Simulation summary

trigonal MnCoSeTe [P3m1, trigonal] (uniaxial [0001] strain of +1.5%) was studied in r²SCAN, where its density of states within about 0.2 eV of the Fermi level equals 0.432 states/eV per atom, its mean Fermi velocity equals 4.063 10⁵ m/s, its spin polarisation near the Fermi level equals 37.43 % and its largest spin moment on one atom equals 4.094 μB.
Within GGA-PBE, Sn2ZrHfO6 [P4/mmm] is found to have a volume of 14.4 Å³ per atom.